Computed values

crystal, symmetry, theory, result
CoTeSe2, P21/m, r2SCAN+rVV10, C11 84.0 GPa; C12 22.0 GPa; C13 16.2 GPa; C22 127 GPa; C23 8.8 GPa; C33 35.3 GPa
UOs2, P63/mmc, r²SCAN, C11 307 GPa; C12 214 GPa; C13 210 GPa; C33 229 GPa; C44 19.7 GPa
HfCuBiS4, Imma, r²SCAN, C44 37.7 GPa; C55 40.3 GPa; C66 25.4 GPa
Cu2PtIr3B3, Amm2, r²SCAN, C11 478 GPa; C12 197 GPa; C13 185 GPa; C22 388 GPa; C23 208 GPa; C33 298 GPa
Ag4MnTe4, I-42m, r2SCAN+rVV10, C11 50.1 GPa; C12 39.7 GPa; C13 42.9 GPa; C33 55.9 GPa; C44 10.7 GPa; C66 8.5 GPa
Al4Ga2Ca3, C2/m, r²SCAN, C11 107 GPa; C12 24.9 GPa; C13 22.7 GPa; C22 132 GPa; C23 31.9 GPa; C33 87.7 GPa
AlGaZnTi, Pmmm, r²SCAN, C44 92.1 GPa; C55 80.4 GPa; C66 83.4 GPa
C4H3KN2O2S, P2/c, r2SCAN+rVV10, C46 2.4 GPa
Ni4NbB2, Cmmm, r²SCAN, C11 358 GPa; C12 191 GPa; C13 219 GPa; C22 427 GPa; C23 193 GPa; C33 355 GPa
spinel tricobalt tetrasulfide, -, r²SCAN, C11 185 GPa; C12 68.3 GPa; C44 69.7 GPa
SnMgCuS4, Imma, r²SCAN, C44 31.9 GPa; C55 30.5 GPa; C66 22.1 GPa
Au2AsP2, C2/m, r²SCAN, C11 203 GPa; C12 51.8 GPa; C13 59.5 GPa; C22 146 GPa; C23 77.7 GPa; C33 105 GPa
ZnCu2GeTe3S, Cm, r2SCAN+rVV10, C44 38.8 GPa; C55 39.7 GPa; C66 18.4 GPa; C15 -1.3 GPa; C25 0.9 GPa; C35 -0.1 GPa
In2Na2GeS6, Cc, r2SCAN+rVV10, C44 8.8 GPa; C55 15.1 GPa; C66 15.1 GPa; C15 -2.4 GPa; C25 -1.3 GPa; C35 -3.7 GPa
Sn2Sr2As2P, C2/m, r2SCAN+rVV10, C11 77.0 GPa; C12 34.6 GPa; C13 34.4 GPa; C22 91.5 GPa; C23 24.8 GPa; C33 64.5 GPa
wurtzite-stannite ZnAg2GeS4, -, r²SCAN, C11 92.5 GPa; C12 46.5 GPa; C13 36.2 GPa; C22 96.1 GPa; C23 54.8 GPa; C33 117 GPa
RbFe(SO4)2, P-3, r2SCAN+U, C11 80.2 GPa; C12 5.6 GPa; C13 16.1 GPa; C33 32.1 GPa; C44 21.5 GPa; C14 -0.8 GPa
CuLiO2, C2/m, r²SCAN, C44 63.6 GPa; C55 22.4 GPa; C66 28.7 GPa; C15 -9.2 GPa; C25 2.9 GPa; C35 -23.1 GPa
Ir2RhV, Ama2, r²SCAN, C11 636 GPa; C12 182 GPa; C13 182 GPa; C22 595 GPa; C23 191 GPa; C33 592 GPa
AgCu4Hf, F-43m, r²SCAN, C11 245 GPa; C12 116 GPa; C44 79.7 GPa
AgCu2Mg, Pmmn, r²SCAN, C11 187 GPa; C12 60.9 GPa; C13 64.6 GPa; C22 151 GPa; C23 84.3 GPa; C33 153 GPa
InMoRh2, P4/mmm, r²SCAN, C11 400 GPa; C12 101 GPa; C13 157 GPa; C33 313 GPa; C44 115 GPa; C66 76.1 GPa
Al20Ti2Ca, Fd-3m, r²SCAN, C11 147 GPa; C12 61.9 GPa; C44 72.0 GPa
ZnPd3Sr4, Pmm2, r²SCAN, C11 55.9 GPa; C12 27.6 GPa; C13 25.6 GPa; C22 60.0 GPa; C23 28.9 GPa; C33 48.8 GPa